When Ni12LiCsSb2O18 in C2/m is calculated with r²SCAN+U, the max. atomic moment is 1.66 μ_B, the magnetization is 0.00 T and the E(lowest non-FM order) − E(FM) is -63 meV per magnetic atom.